Calculated properties

Calculations on CeAgCd2 (Fm-3m) with r2SCAN yield a magnetization M of 0.28 μ_B/atom.
With r2SCAN+rVV10, we obtain for Fe₃Co₃Pt₄ (P3m1) a magnetization M of 1.54 μ_B/atom.
With vdW-DF2, we obtain for FeS (P6₃/mmc) (at the lattice parameters of VS) a magnetization M of 1.21 μ_B/atom.
Calculations on Sc₅Fe₄Pd (P4/mmm) with PBEsol yield a magnetization M of 0.22 μ_B/atom.